Computed values

Zn/Ti co-substituted wurtzite GaN with cation-site fractions of 4.17% Zn and 4.17% Ti, stress-free, one Ga44Zn2Ti2N48 SQS, homogeneous ferroelectric reversal along the path through the layered-hexagonal nonpolar reference by r²SCAN (remark: not checked against measurements) → energy barrier for polarization reversal 442.3 meV per formula unit, ΔE(reversed − initial), same dopant site occupancy 0.8 meV per formula unit, spontaneous polarization Ps (half the switched charge along c) 132.6 μC/cm²
SrZrO3 perovskite, film orientation (001), biaxial strain 0%, space group Pnma (No. 62) by r2SCAN+rVV10 (remark: not checked against measurements) → average Sr bond length 2.672 Å, shortest Sr–X bond (X = any bonded atom) 2.511 Å, effective coordination number of Sr 7.8, maximum displacement of strontium atoms from their ideal sites 0.18 Å, average Zr bond length 2.098 Å, shortest Zr–X bond (X = any bonded atom) 2.096 Å
cyclo[C(CHCH2)CHCHCHCH]* → cyclo[C(CCH2)CHCHCHCH]* + H* on Ni-terminated δ-Ni2Si(100) (axes b < a < c) by rev-vdW-DF2 (remark: not checked against measurements) → reaction energy at infinite separation of the adsorbed species 0.89 eV
a-InGaZnO4 obtained at a quenching rate of 3 K ps⁻¹, O atom (bonded to 1 In, 1 Ga and 1 Zn at 1.81 to 2.05 Å), defect-free quenched configuration #3 by LAK on r2SCAN geometries (remark: such values missed their lab check; a learned potential made the glass) → ¹⁷O C_Q 5.37 MHz
bare TiN (100) substrate, surface Ti atom (bonded to 5 N, and to O of the adsorbate; 0.5 Å above the adsorbate-free surface's top heavy atom) beside the adsorbed product of the step RuO4 → RuO3* + O*, adsorbed at an areal density of 0.86/nm² by r2SCAN ΔSCF on r2SCAN+rVV10 geometries (remark: its lab check passed, but had no case like this; may be in another magnetic state; its calibration, in a metal, may not carry over; the product may have lower forms; may include a change of magnetic state) → Ti 2p3/2 core-electron binding energy (CEBE) from EF on a scale anchored to one measured line 454.61 eV
decomposition of adsorbed CH3NC(CH3)(O)NCH3 to adsorbed CH3NC(CH3)O and adsorbed CH3N on the Ru(0001) surface by rev-vdW-DF2 (remark: this method missed its lab check) → reaction barrier measured from the adsorbed reactant 0.29 eV
reaction RhF6(g) + 5 SiH2I2(g) → RhSi(s) + 3/2 SiF4(g) + 5/2 SiI4(g) + 5 H2(g) by optB88-vdW//rev-vdW-DF2 (remark: this method missed its lab check, putting depositions too far uphill) → E_elec(products) − E_elec(reactants) -16.62 eV, thermodynamic driving force as ΔG of reaction at 200 °C, each gas at 1 bar -17.78 eV, thermodynamic driving force as ΔG of reaction at 300 °C, each gas at 1 bar -18.00 eV, thermodynamic driving force as ΔG of reaction at 400 °C, each gas at 1 bar -18.22 eV
rutile TiO2 with 2 Al for Ti and 1 O vacancy in 16 formula units, lowest arrangement found, stress-free, space group Cm, the ideal rutile cell's axes a ≤ b by GGA-PBEsol (remark: not checked against measurements; functionals disagree on whether it's polar; undoped rutile TiO2 comes out much too soft; includes local shifts around the defects) → average Ti polar off-centering along a 0.036 Å, avg. Ti polar shift ∥ b 0.036 Å, mean Ti polar displacement along the c axis 0.035 Å